DFT results

CoNiCuAl₃(110) (P4mm) (6.1 Å film) was studied in MACE-MPA-0 (machine-learned potential), where its surface formation energy equals 1.51 J m⁻². CaNi₂P₄(010) (Fddd) (9.2 Å film) was studied in optPBE-vdW (remark: doubtful: it includes the strain energy of another functional's geometry), where its surface formation energy equals 1.07 J m⁻². Within MACE-MPA-0 (machine-learned potential), Mn₂FeGa(110) (Fm-3m) (6.1 Å film) is found to have a surface formation energy of 1.84 J m⁻². Within r2SCAN+SOC, the (001) surface of Zr2N (I41/amd) (7.1 Å film) is found to have a surface formation energy of 1.80 J m⁻². Within SevenNet-l3i5 (machine-learned potential), the (010) surface of SrCuMnSe3 (P21/m) (3.9 Å film) is found to have a surface formation energy of 0.23 J m⁻². Within N12, Sc₃HfC₂Sb₂(11-20) (P3m1) (8.4 Å film) (remark: doubtful: it includes the strain energy of another functional's geometry) is found to have a surface formation energy of 1.70 J m⁻². Experimentally, Cu (Fm-3m) has a mean surface energy of 1.725 J/m² (crystal-vapour). Within LDA, 9R copper(10-11) (10.8 Å film) (remark: doubtful: it includes the strain energy of another functional's geometry) is found to have a surface formation energy of 1.81 J m⁻². The (001) surface of Pt2Ni5 (C2/m) (17.0 Å film) was studied in SevenNet-l3i5 (machine-learned potential), where its surface formation energy equals 2.38 J m⁻². Within LDA, NaCrSe₂(11-20) (R3m) (3.7 Å film) (remark: doubtful: it includes the strain energy of another functional's geometry) is found to have a surface formation energy of 0.61 J m⁻². Within r2SCAN, Hf₃AuCu₂Zn₃(10-10) (P-62m) (12.0 Å film) is found to have a surface formation energy of 2.35 J m⁻². Within PET-MAD-S 1.6 (machine-learned potential), PdZn₅(010) (Cmmm) (17.3 Å film) is found to have a surface formation energy of 1.19 J m⁻². The (11-20) surface of SrCrF6 (R-3m) (3.6 Å film) was studied in PBEsol, where its surface formation energy equals 0.21 J m⁻². Hf₂CoN₂(001) (I4/mmm) (17.4 Å film) was studied in PBEsol, where its surface formation energy equals 1.69 J m⁻². Within r2SCAN, ScNiAlN(100) (P4/nmm) (6.6 Å film) is found to have a surface formation energy of 1.67 J m⁻². Within HSE06, the (100) surface of NbPt6Ni2 (C2/m) (16.5 Å film) (remark: doubtful: it includes the strain energy of another functional's geometry) is found to have a surface formation energy of 1.86 J m⁻². Within PET-OMAD-S (machine-learned potential), RuPt₂(001) (I4/mmm) (5.8 Å film) is found to have a surface formation energy of 1.75 J m⁻². Within r2SCAN, the (101) surface of MnFe4Ni5 (P4/m) (8.9 Å film) is found to have a surface formation energy of 2.61 J m⁻². VMo(111) (Fd-3m) (10.5 Å film) was studied in PET-OMat-S (machine-learned potential), where its surface formation energy equals 3.02 J m⁻². The (001) surface of CuTeSe (P213) (6.3 Å film) was studied in r2SCAN, where its surface formation energy equals 0.16 J m⁻². Within r2SCAN, GaAlAsSb(010) (Cm) (13.3 Å film) is found to have a surface formation energy of 0.41 J m⁻². MnRh₂Al₃(110) (P4/mmm) (8.3 Å film) was studied in HSEsol (remark: doubtful: it includes the strain energy of another functional's geometry), where its surface formation energy equals 1.90 J m⁻². Within r2SCAN, Cr₂HfVN₄(11-20) (R3m) (7.6 Å film) (remark: doubtful) is found to have a surface formation energy of 2.32 J m⁻². Within r2SCAN+rVV10, MgHgBeS₃(11-20) (P3m1) (3.9 Å film) (remark: doubtful: it includes the strain energy of another functional's geometry) is found to have a surface formation energy of 0.34 J m⁻². Within HSE06, L11-ordered AuCu(10-10) (12.2 Å film) (remark: doubtful: it includes the strain energy of another functional's geometry) is found to have a surface formation energy of 1.09 J m⁻². Within SCAN+rVV10, MgMn₂F₆(0001) (R-3) (10.1 Å film) (remark: doubtful: it includes the strain energy of another functional's geometry) is found to have a surface formation energy of 0.21 J m⁻². Within N12-SX, hexagonal YH₃O₃(10-10) (10.8 Å film) (remark: doubtful: it includes the strain energy of another functional's geometry) is found to have a surface formation energy of 0.24 J m⁻². SrCd₂(110) (Imma) (4.3 Å film) was studied in r2SCAN+D3(BJ)-ATM, where its surface formation energy equals 0.80 J m⁻². Within r2SCAN, Mg₃Ir₂PtIn₃(10-10) (P-62m) (19.7 Å film) is found to have a surface formation energy of 1.19 J m⁻². The (11-20) surface of YbAgBi (P63mc) (9.6 Å film) was studied in r2SCAN, where its surface formation energy equals 0.74 J m⁻². Within HSEsol, AgCu₃In(001) (P-1) (18.2 Å film) (remark: doubtful: it includes the strain energy of another functional's geometry) is found to have a surface formation energy of 1.17 J m⁻². SnAu(110) (Pm-3m) (9.9 Å film) was studied in PBEsol+D3(BJ) (remark: doubtful: it includes the strain energy of another functional's geometry), where its surface formation energy equals 1.13 J m⁻². Within MACE-MPA-0 (machine-learned potential), WPt₁₂(001) (Im-3) (3.7 Å film) is found to have a surface formation energy of 1.91 J m⁻².